- SrCu₃Mn₄O₁₂ in Im3̄, cubic: r²SCAN+U magnetization M 0.45 μB/atom
- SrCu₃Hf₄O₁₂ in Im3̄, cubic: r²SCAN+U magnetization M 0.00 μB/atom
- Co₄ZnSi₃ in R3, rhombohedral: DFT-r2SCAN magnetization M 0.27 μB/atom
- defect chalcopyrite HgGa₂S₄ in I4̄, tetragonal: DFT-r2SCAN magnetization M 0.00 μB/atom
- rock-salt LuBi in Fm-3m: DFT-r2SCAN magnetization M 0.00 μB/atom
- BaB₂S₄ in Cc, monoclinic: DFT-r2SCAN magnetization M 0.00 μB/atom
- Ag3BiTe4 in I-42m: r²SCAN+rVV10 magnetization M 0.00 μB/atom
- CeMgPt in P-62m: r²SCAN+rVV10 (remark: the magnetic order is undecided) magnetization M 0.40 μB/atom